Calculated properties

The reaction Fe(hfac)2* + Hhfac(g) → Fe(hfac)3* + H* (on O) at a top Fe atom (originally bonded to 5 O) on bare (01-12) face of alpha-phase Fe2O3 (simulation cell with a 1.35 nm² cross-section parallel to the surface) was studied in RPBE//r²SCAN+rVV10 (remark: not checked against measurements; a state may be metastable; crowded by its periodic images), where its reaction energy ΔE for taking up the ligand equals 0.34 eV.

Ti-O bond breaking by F⁻(aq) in TiO2 modeled as a Ti(OH)2F-OTi(OH)3 cluster (3 addl. explicit H2O, 1 M etchant, alt. path (not lowest found), ligand association at the metal first) was studied in r²SCAN-D4/SMD//B3LYP-D4 (remark: this method missed its lab check; the metal has fewer neighbors than in many solids, so may react far more easily than its film; the metal may hold too few waters; ωB97M-V's barriers on metals are below measured ones; forms with a further bridge, which can be much lower, were left out), where its free energy of activation ΔG_act (25 °C, max. rise from reactants or any prior minimum) equals 51.2 kJ mol⁻¹.

Within harmonic transition-state theory on optB88-vdW//rev-vdW-DF2, the reaction Hf(HN(CH3)2)(N(CH3)2)3N* → Hf(N(CH3)2)3N* + HN(CH3)2* on Hf/N-terminated HfN(100) (remark: the same calculation in rev-vdW-DF2 missed its lab check on barriers; only an estimate, as no saddle converged) is found to have a lg(k_fwd/s⁻¹) at 200 °C of 5.4, a lg(k_fwd/s⁻¹) at 300 °C of 7.1, a lg(k_fwd/s⁻¹) at 400 °C of 8.3 and a log10 of the reverse rate coefficient in s⁻¹ per surface site at 300 °C, for unit coverages of the reacting species of 2.6.

Within LAK on r²SCAN geometries, an In atom (bonded to 5 O at 2.05 to 2.41 Å) in amorphous In-Ga-Zn oxide (In:Ga:Zn = 2:3:1) (defect-free, quenched sample 5) (remark: such values missed their lab check, which had only other elements; a learned potential made the glass) is found to have a QCC C_Q for In-115 of -206 MHz.

A Si atom (bonded to 3 O at 1.62 to 1.65 Å and 1 Si at 2.41 Å; 1.3 Å from the defect's centre; 3.6 Å into the amorphous SiO2 from the interface) at an O vacancy (charge 0; 4.3 Å into the amorphous SiO2 from the interface) in a stack of SiO2 on (1-100) GaN was studied in r²SCAN ΔSCF on HSE06 geometries (remark: atoms' shifts narrowly missed their lab check; one small model of the interface; the frozen core made Si's shifts 12% too large in test molecules), where its Si 2p binding energy shift with respect to the same atom without the defect equals -0.78 eV.

An In atom (bonded to 5 O; to 6 O without the defect; 2.75 Å from the defect) at interstitial H (charge -1; as a hydroxyl; nearest metals Ga at 2.4 Å, In at 2.5 Å, In at 2.7 Å, In at 2.7 Å and In at 2.8 Å) in amorphous indium gallium oxide with an atomic In:Ga ratio of 2:1 was studied in r2SCAN meta-GGA (remark: not checked against measurements; a learned potential made the glass; metals trap two of the electrons, and in HSE06 such forms are almost never as stable as charge +1; without the cell's charged background, about 0.2 eV higher per unit of positive charge; with the core hole its sign may differ), where its initial-state In 1s core-level shift (CLS) from the mean In binding energy in the defect-free film equals 0.23 eV and its defect-induced initial-state shift in the In 1s binding energy of the same atom equals 0.23 eV.

the gas-phase metathesis SiH(CH3)2(N(CH3)2) + Al(CH3)3 → Si(CH3)3(N(CH3)2) + AlH(CH3)2 was studied in r²SCAN-D4//ωB97X-D3(BJ) (remark: not checked against measurements), where its ΔH‡(298 K) relative to separated reactants on the singlet surface equals 58.6 kJ mol⁻¹.

A nearest-neighbor Li_Ga–Fe_Ga pair in beta-Ga2O3 (#12) (charge -2, spin 5/2, on the Ga site with 6 O at a mean 2.00 Å and the Ga site with 6 O at a mean 2.00 Å, about C1 symmetry, nucleus: Li with 6 O at 1.98 to 2.28 Å, part of the defect, 2.96 Å from the atom with the most spin) was studied in DD-PBE0 on HSE06 geometries, where its isotropic HFCC of ⁷Li equals 0.31 MHz, its ⁷Li dipolar hyperfine coupling T (A∥ = a_iso + 2T) equals 1.09 MHz, its CQ(⁷Li) equals 0.07 MHz and its net unpaired spin inside the atomic Voronoi polyhedron equals 0.001 electrons.

A nearest-neighbor Mg_B–C_B pair in h-BN (#194) (at the measured lattice, charge +1, spin 1/2, about C1 symmetry, nucleus: N with 2 B at 1.40 to 1.41 Å and 1 Mg at 1.94 Å, 2.66 Å from the atom with the most spin) was studied in PBEsol on HSE06 geometries, where its isotropic part of the nitrogen-14 hyperfine tensor equals 36.6 MHz, its ¹⁴N dipolar HFCC A_dip (A∥ = A_iso + 2A_dip) equals 15.0 MHz, its CQ(¹⁴N) equals -1.15 MHz and its net unpaired spin inside the atomic Voronoi polyhedron equals 0.294 electrons.

Within binary-encounter-Bethe (BEB) theory on Hartree-Fock orbitals with an ωB97M-V threshold, gaseous SnCpMe3 (name: (cyclopentadienyl)trimethyltin) (remark: this method missed its lab check) is found to have a peak electron-impact TICS of 23.9 Å².

A nearest-neighbor H_i–C_i pair in cubic diamond (C) (net spin moment: 1 μB for charge 0, 0 μB for charge -1) was studied in HSE06 hybrid DFT, where its ΔQ (0/-1) equals 0.25 amu^½ Å and its maximum ionic displacement between the 0 and -1 charge states equals 0.02 angstrom.

A nearest-neighbor C_N–C_N pair in aluminum nitride AlN (Cs-symmetric defect, net charge +3) was studied in r2SCAN meta-GGA, where its C–C bond length at the defect equals 1.347 angstrom and its total magnetic moment (spin contribution) equals 1 μB.

The reaction N-AlEt2* + NH3 + NH3 → N-AlEt(NH2)* + C2H6 + NH3 (co-reactant's ligand exchange; following N-H* + AlEt3 → N-AlEt2* + C2H6; the grafted Al is bonded to one N and two NH2 of the surface) on NH2/NH-terminated β-Si3N4(0001) (6.0 and 6.0 nm⁻², respectively) (calculated in a cell of 1.50 square nanometers) was studied in HSE06-D3(BJ)//r²SCAN+rVV10 with a ωB97M-V cluster correction (remark: r2SCAN+rVV10 missed its lab check on barriers; other bonds change too), where its activation energy from the adsorbed state equals 1.50 eV.

A nearest-neighbor Si_Al–Ca_Al pair in α-Al2O3 (charge +1, spin 1/2, about C1 symmetry, nucleus: Al with 6 O at 1.80 to 2.18 Å, 2.18 Å from the atom with the most spin) was studied in r²SCAN on HSE06 geometries (remark: the isotropic part lacks core polarization), where its isotropic hyperfine parameter a for ²⁷Al equals -18.2 MHz and its b(²⁷Al) = (A∥ − A_iso)/2 equals 0.32 MHz.

A surface O atom (bonded to H and Hf, and to Si of the adsorbate; accepting an H bond from O; level with the adsorbate-free surface's top heavy atom) beside intact adsorbed SiH3(NMe2) on hydroxylated m-HfO2(-111) slab with 2.3 singly coordinated and 2.3 bridge-bonded OH groups per nm² of surface (adsorption density 0.76 nm⁻²) was studied in PBEsol ΔSCF on r²SCAN+rVV10 geometries (remark: its lab check passed, but had no case like this), where its O 1s core ionization energy (relative to the vacuum level of the surface with no adsorbate, calibrated using one experimental peak) equals 537.67 eV and its O 1s CLS relative to the substrate component equals 2.32 eV.

Pb on Zn's site in zinc-blende ZnS (F-43m) (charge +2) was studied in r2SCAN meta-GGA (remark: such values missed their lab check, which had only other elements), where its ΔEB(S 2p) relative to the perfect crystal (initial state, mean of 4 atoms 2.5 Å from the defect centre) equals 1.62 eV and its ΔEB(Zn 2p) relative to the perfect crystal (initial state, mean of 11 atoms 3.9 Å from the defect centre) equals 0.86 eV.